formula	case	functional	remark	coverage-induced change in adsorption energy from the clean surface (positive if weaker) [eV]
SiH4 on I-precovered Mo(110) (6.2 I/nm²)	in-plane cell area 1.12 nm²	RPBE//rev-vdW-DF2	the same calculation in rev-vdW-DF2 missed its lab check on clean surfaces; the layer rearranges into a higher form than its reference, and a lower one may exist; it may split as it lands; an adsorbed state may be short-lived	2.33
HCOOH adsorbed on a Ru(10-15) slab already carrying 2.4 Me-amd per nm²	1.69 nm² cell, Me-amd: N,N'-dimethylacetamidinate	rev-vdW-DF2	this method missed its lab check on clean surfaces; an adsorbed state may be short-lived; the clean surface's cell may differ in width	0.52
CH2OH adsorbed on Rh(211) precovered with 1.7 acac per nm²	1.78 nm² cell, acac: acetylacetonate	rev-vdW-DF2	this method missed its lab check on clean surfaces; the clean surface's cell may differ in width	0.03